First-principles data

compound & space group & system & theory & remark & result \\
\hline
HgSe & P63/mmc & - & DFT (LDA) & - & avg. Fermi velocity v_F 3.112 10⁵ m/s \\
TaRh & #129 & - & HSEsol & doubtful & avg. Fermi velocity v_F 4.937 10⁵ m/s \\
AgAuNiSn & #156 & at 5 GPa & r²SCAN-L & doubtful & avg. Fermi velocity v_F 5.964 10⁵ m/s \\
VFeCoGa & F-43m & - & DFT (LDA) & - & avg. Fermi velocity v_F 1.423 10⁵ m/s \\
Ga & #166 & - & WC & doubtful & avg. Fermi velocity v_F 12.66 10⁵ m/s \\
B2 IrAl & Pm-3m & -0.75% uniaxial strain along [001] & DFT (r2SCAN) & doubtful & avg. Fermi velocity v_F 4.411 10⁵ m/s \\
PtCoGeSi & #99 & at the lattice parameters of PtTiGeSi & MVS & - & avg. Fermi velocity v_F 2.266 10⁵ m/s; maximum atom-resolved spin moment 1.108 μ_B \\
L12 FePd3 & - & at 7.5 GPa & r²SCAN-L & doubtful & avg. Fermi velocity v_F 2.993 10⁵ m/s \\